Measurements on SiO2 (phase not stated) find a mean surface energy of 0.307 J/m² (silica). When the (001) surface of alpha-cristobalite SiO2 (P41212) (8.9 Å film) is calculated with RPBE (remark: doubtful: it includes the strain energy of another functional's geometry), the E_surf is 1.81 J/m^2.

We ran MACE-MPA-0+D3(BJ) (machine-learned potential) on a two-dimensional crystal of triclinic Sn3Se2S4 (P-1) (1 monolayer) and found that its energy of cleavage is 0.37 J/m^2.

We ran PBE on a neutral Hf-on-Zr antisite (site 3 of 3) in HfZr3O8 (P1) (36-atom cell, from the pure elements) and found that its E_form is -0.33 eV.

We ran LDA on the (001) surface of MnZnTe2 (Pnnm) (4.2 Å film) and found that its E_surf is 0.29 J/m^2.

When a neutral aluminum monovacancy in galaxite (MnAl2O4) (28-atom simulation cell) is calculated with r²SCAN (remark: doubtful), the total spin moment per cell is 0.000 Bohr magnetons and the maximum spin magnetic moment on a single atom is 3.458 Bohr magnetons.

We ran PBE on a neutral O vacancy (next to 1 Ga and 2 Sc) in ScGa2AlO6 (Cm) (30-atom cell) and found that its average outward breathing displacement of the defect's nearest neighbours is -0.186 Å and its largest displacement of a host atom is 1.093 Å.

We ran PBEsol on the (001) facet of FeSi-type RhGe (film 4.9 angstroms in thickness) (remark: doubtful) and found that its average DOS within approximately ±0.2 eV of the Fermi level is 0.384 states/eV per atom.

When orthorhombic Hf2TiN3 (Immm) is calculated with PBE, the cell parameter a is 3.158 Å, the lattice constant b is 4.454 Å, the length of lattice vector c is 9.453 Å, the crystallographic density Dx is 11.16 g cm⁻³, the nearest-neighbor distance averaged over all atoms is 2.218 Å and the minimum interatomic distance is 2.213 Å.

When ilmenite-type ZnTiO3 (R-3) is calculated with PET-OMat-S (machine-learned potential), the average volume per atom is 10.7 Å^3/atom.

We ran rev-vdW-DF2 on the (001) surface of rock-salt InN (Fm-3m) (13.9 Å film) (remark: doubtful) and found that its workfunction is 4.50 eV.

When a two-dimensional crystal of monoclinic ZrPtS2Se2 (Pm) (1 monolayer) is calculated with PBE+D3(BJ), the energy of cleavage is 0.50 J/m^2.

When the (010) facet of monoclinic Nb2AsP (Pc) (film 4.8 angstroms in thickness) is calculated with r²SCAN, the workfunction is 4.67 eV.

We ran PBEsol on substitutional aluminum on the silicon site (next to 4 Ge) in tetragonal Si3CGe2 (I-4m2) (Al doping level: 16.7%) and found that its cell parameter a is 3.560 Å, its length of lattice vector c is 16.36 Å, its mean distance between the dopant and its 4 nearest neighbours is 2.398 Å and its volumetric strain based on volume per atom is 1.016 %.

We ran HSE06@PBE on the (100) facet of tetragonal Mg3H2Cl4 (I4/mmm) (film 10.9 angstroms in thickness) and found that its electron affinity is 2.92 eV.

In experiments on NbP (I41md), a = 3.334, c = 11.378 Å (β, NbAs type) and the density is 6.5 g/cm³ (tetragonal, 298 K). We ran PBEsol on tetragonal NbP (I41md) and found that its cell parameter a is 3.321 Å, its length of lattice vector c is 11.27 Å, its crystallographic density Dx is 6.621 g cm⁻³, its nearest-neighbor distance averaged over all atoms is 2.516 Å and its mean separation ⟨d⟩ between niobium and its 6 closest neighbors is 2.522 Å.

We ran HSE06 on a two-dimensional crystal of HfSe2 (at an in-plane biaxial strain of -0.8%) and found that its electron affinity is 4.82 eV.

When the (110) facet of triclinic GeCSi4 (P-1) (film 13.8 angstroms in thickness) is calculated with HSE06@PBE (remark: doubtful: the step to a band edge, which was taken from another method's bands, may not hold here), the theoretical electronic band gap is 0.46 eV.

When a two-dimensional crystal of monoclinic ZrSnS4 (P2/m) (4L) is calculated with optB86b-vdW (remark: doubtful: the gap is so narrow that the bands may be crossed or inverted), the theoretical electronic band gap is 0.03 eV.

When substitutional strontium on the scandium site (site 1 of 2) in monoclinic Sc2InAlN4 (P2/m) (at a (001) biaxial strain of -0.5% (ordered structure's axes), site fraction 1/8) is calculated with r²SCAN (remark: doubtful: it includes the strain energy of another functional's geometry), the energy of substitution is 6.60 eV.

When scheelite-type CaSeO4 is calculated with PET-OMAD-S (machine-learned potential), the average volume per atom is 12.3 Å^3/atom.

When orthorhombic ZrTa2Au (Ama2) is calculated with PBEsol, the average volume per atom is 18.2 Å^3/atom.

We ran PBEsol on the (001) surface of NbH (I4/mmm) (9.8 Å film) and found that its average DOS within approximately ±0.2 eV of the Fermi level is 0.959 states/eV per atom.

We ran r²SCAN on the (100) facet of C54 TiSi2 (Fddd) (film 4.8 angstroms in thickness) (remark: doubtful: it includes the strain energy of another functional's geometry) and found that its E_surf is 2.00 J/m^2.

We ran r²SCAN on substitutional antimony on the tin site in orthorhombic Ag3Zn3CdSn (Pmm2) (1-in-4 replacement) (remark: doubtful: it includes the strain energy of another functional's geometry) and found that its energy of substitution is 0.14 eV.